Computed values

Crystal & Case & Method & Remark & Electronic reaction energy [eV] & Reaction free energy with each gas at 1 bar (200 °C) [eV] & Reaction free energy with each gas at 1 bar (300 °C) [eV] & Reaction free energy with each gas at 1 bar (400 °C) [eV] \\
\hline
reaction 3 Ir(EtCp)(cod)(g) + 5/3 Si3H8(g) → Ir3Si5(s) + 3 cyclo[C(CHCH3)CHCHCHCH](g) + 3 CHCCCH(g) + 6 C2H2(g) + 103/6 H2(g) & cod: 1,5-cyclooctadiene & optB88-vdW//rev-vdW-DF2 & this method missed its lab check, putting depositions too far uphill & 25.74 & 5.14 & 1.58 & -2.03 \\
the reaction TiBr4(g) + 1/2 Si2Cl6(g) + 7/2 H2(g) → TiSi(s) + 4 HBr(g) + 3 HCl(g) & - & rev-vdW-DF2 & this method missed its lab check, putting depositions too far uphill & 5.50 & 4.04 & 3.75 & 3.46 \\
reaction MoO2Cl2(g) + 3 SiH4(g) → Mo(s) + SiCl2(g) + 2 SiO(g) + 6 H2(g) & - & optB88-vdW//rev-vdW-DF2 & this method missed its lab check, putting depositions too far uphill & 3.04 & -0.22 & -0.84 & -1.47 \\
reaction 3 Al(C2H5)3(g) + RhF6(g) → RhAl(s) + 2 AlF3(g) + 9 C2H4(g) + 9/2 H2(g) & - & rev-vdW-DF2 & this method missed its lab check, putting depositions too far uphill & -8.90 & -17.38 & -18.87 & -20.35 \\